Simulation summary

MS-B86bl predicts that Nb3TiC2Sn2 in P3m1 has a density of states within about 0.4 eV of the Fermi level of 0.511 states/eV per atom. r2SCAN+D3(BJ) gives a sheet of UO2F2 in R-3m (4 layers) a mean distance to the nearest neighbour of 2.021 Å, a height between the outermost atoms of 18.90 Å and a mean spacing of the layers of 5.135 Å. r2SCAN gives Sn substituting for Sc in YScAl2N4 in P2/m (1 in 4) a substitution energy of 5.87 eV. r2SCAN gives Cu substituting for Rh (next to 12 Rh) in YRh7 in Fm-3m (1 in 28) a substitution energy of 0.71 eV. r2SCAN predicts that a (010)-oriented Zr3MoC2N2 surface in Cm (4.8 Å thick) has a density of states within about 0.2 eV of the Fermi level of 0.408 states/eV per atom. r2SCAN+D3(BJ)-ATM gives a neutral interstitial O atom in Cd2Zn5S5Se2 in R3m (42 atoms per supercell, pure elements as reference) a formation energy of 0.33 eV. PBEsol+D3(BJ) predicts that CePdIn4 in Cmcm (remark: doubtful: differences from other cells or methods may come from unequal k-meshes, smearings or other settings) has a spin polarisation near the Fermi level of 57.60 %. mBEEF predicts that vanadium at the Nb position (site 2 of 2) in Ta2Nb3CN4 in P-6m2 (1-in-12 replacement) has a substitution energy of 0.34 eV. PET-OMat-S (machine-learned potential) predicts that Rh3Pt4 in Fmmm has a volume of 14.9 Å³/atom. PBEsol predicts that a neutral Si vacancy defect in inverse Heusler Fe2CoSi (32 atoms per supercell, pure elements as reference) has a formation energy of 3.87 eV. HSE06 predicts that a (0001)-oriented Ta2W5 surface in R-3m (12.9 Å thick) has a calculated band gap of 0.00 eV. PBEsol gives MgV4AlC2 in P-6m2 a lowest optical phonon at the zone centre (negative if imaginary) of 90.49 cm⁻¹. HSE06 predicts that a (11-20)-oriented HgAlSCl surface in P3m1 (3.6 Å thick) has a calculated band gap of 3.27 eV. TASK predicts that the (010) surface of Ti3Ir2NiInAl2 in Amm2 (12.5 Å film) has a density of states within about 0.2 eV of the Fermi level of 0.635 states/eV per atom. r2SCAN+D3(BJ)-ATM predicts that Sc at the Zn position (site 1 of 8) in ZnS (zinc(II) sulfide) in P3m1 (1-in-24 replacement) (remark: doubtful: the moment doesn't fit the electron count, so bands are partly filled on this k-mesh) has a net spin moment of the cell of 0.875 μB and a largest spin moment on one atom of 0.491 μB. PET-OMAD-S (machine-learned potential) gives BaLaAl2Ge2 in P-3m1 a bulk modulus of 54 GPa.